First-principles data

We ran r2SCAN on orthorhombic AgNaS (space group Fddd, No. 70) and found that its ρ$_{calc}$ is 3.90 g/cc, its energy above the lowest-energy combination of other phases is -5 meV per atom and its atomization energy per atom is 3.05 eV/atom.
We ran r2SCAN+U+rVV10 on monoclinic VCrSCl$_{3}$ (space group C2/c, No. 15) and found that its lowest energy among non-FM spin configurations, referenced to FM is -60 meV per magnetic atom.